First-principles data

crystal & symmetry & functional & result \\
\hline
InGaSe$_{3}$ & P6$_{1}$ & r2SCAN+rVV10 & vertical energy gap from the conduction band edge to the next band up 0.43 eV; minimum VB1–VB2 splitting over states near the VBM 0.00 eV; effective hole mass m$_{h}$* along the direction of smallest mass 1.36 m0; largest principal effective mass of holes 3.18 m0; energy separation between the VBM and the opposite-spin valence band edge 0.00 eV; energy separation to the next band at the valence band maximum 0.10 eV \\
AgBiMo$_{2}$O$_{8}$ & C2/m & r2SCAN+rVV10 & vertical energy gap from the conduction band edge to the next band up 0.34 eV; minimum VB1–VB2 splitting over states near the VBM 0.02 eV; effective hole mass m$_{h}$* along the direction of smallest mass 1.34 m0; largest principal effective mass of holes 6.11 m0; energy separation between the VBM and the opposite-spin valence band edge 0.00 eV; energy separation to the next band at the valence band maximum 0.35 eV \\
CaGaO$_{2}$Cl & C2/m & r2SCAN+rVV10 & vertical energy gap from the conduction band edge to the next band up 2.13 eV; minimum VB1–VB2 splitting over states near the VBM 0.00 eV; effective hole mass m$_{h}$* along the direction of smallest mass 2.52 m0; energy separation between the VBM and the opposite-spin valence band edge 0.00 eV; energy separation to the next band at the valence band maximum 0.09 eV \\
Cs$_{2}$SiS$_{3}$ & C2/m & r2SCAN & vertical energy gap from the conduction band edge to the next band up 0.52 eV; minimum VB1–VB2 splitting over states near the VBM 0.00 eV; effective hole mass m$_{h}$* along the direction of smallest mass 5.09 m0; largest principal effective mass of holes 28.21 m0; energy separation between the VBM and the opposite-spin valence band edge 0.00 eV; energy separation to the next band at the valence band maximum 0.18 eV \\
cubic sodium selenoantimonate & I$\bar{4}$3m & r2SCAN & vertical energy gap from the conduction band edge to the next band up 2.18 eV; minimum VB1–VB2 splitting over states near the VBM 0.00 eV; effective hole mass m$_{h}$* along the direction of smallest mass 1.29 m0; largest principal effective mass of holes 1.29 m0; energy separation between the VBM and the opposite-spin valence band edge 0.00 eV; energy separation to the next band at the valence band maximum 0.00 eV \\
NaScHfO$_{4}$ & Pmc2$_{1}$ & r2SCAN+rVV10 & vertical energy gap from the conduction band edge to the next band up 0.09 eV; minimum VB1–VB2 splitting over states near the VBM 0.00 eV; effective hole mass m$_{h}$* along the direction of smallest mass 0.91 m0; largest principal effective mass of holes 6.09 m0; energy separation between the VBM and the opposite-spin valence band edge 0.00 eV; energy separation to the next band at the valence band maximum 0.12 eV \\
thortveitite (scandium disilicate) & C2/m & r2SCAN+rVV10 & vertical energy gap from the conduction band edge to the next band up 0.76 eV; minimum VB1–VB2 splitting over states near the VBM 0.04 eV; effective hole mass m$_{h}$* along the direction of smallest mass 1.86 m0; largest principal effective mass of holes 7.64 m0; energy separation between the VBM and the opposite-spin valence band edge 0.00 eV; energy separation to the next band at the valence band maximum 0.50 eV \\
ilmenite-type potassium metaantimonate & - & r2SCAN & vertical energy gap from the conduction band edge to the next band up 2.89 eV; minimum VB1–VB2 splitting over states near the VBM 0.00 eV; effective hole mass m$_{h}$* along the direction of smallest mass 6.49 m0; largest principal effective mass of holes 19.83 m0; energy separation between the VBM and the opposite-spin valence band edge 0.00 eV; energy separation to the next band at the valence band maximum 0.13 eV \\